[r2SCAN] Ag1 As1 Se1(010) (Pnma, #62): vacuum work function = 5.20 eV
[r2SCAN] S3 Tl1 Y4(10-12) (P63/mmc, #194): vacuum work function = 3.09 eV
[r2SCAN] Sc5O6 (C2/m), (131) surface: vacuum work function = 2.23 eV
[r2SCAN] Al9 Co3 Y2(110) (Cmcm, #63), spin polarization neglected: vacuum work function = 4.32 eV
[r2SCAN] C2 Nb1 Ta1(10-14) (R-3m, #166): vacuum work function = 3.62 eV
[r2SCAN] Mg3 Tl1 Y4(10-10) (R-3m, #166): vacuum work function = 3.27 eV
[r2SCAN] C2 Ca1 Ni1(100) (Amm2, #38), spin polarization neglected: vacuum work function = 1.84 eV
[r2SCAN] La3Ta2N6 (I4/mmm), (103) surface: vacuum work function = 2.86 eV
[r2SCAN] CrB-type niobium monoboride(131) (Cmcm, #63): vacuum work function = 3.50 eV [lab value: NbB (Cmcm): work function = 3.61 eV (298 K)]
[r2SCAN] Mg3Ni (P42/mnm), (100) surface, no spin: vacuum work function = 3.67 eV
[r2SCAN] Al1 Fe3 Mn1(102) (P21/c, #14): vacuum work function = 4.63 eV
[r2SCAN] Al1 Co2 Fe2(11-20) (R-3m, #166): vacuum work function = 4.85 eV
[r2SCAN] Co1 Tc3(20-21) (P63/mmc, #194): vacuum work function = 4.88 eV
[r2SCAN+rVV10] Ge1 Sc2 Se1(10-17) (R-3m, #166): vacuum work function = 4.34 eV
[r2SCAN] Rb1 Sn3 Zn1(110) (Cmcm, #63): vacuum work function = 3.39 eV
[r2SCAN] trivanadium pentoxide(310) (P2/c, #13): vacuum work function = 4.45 eV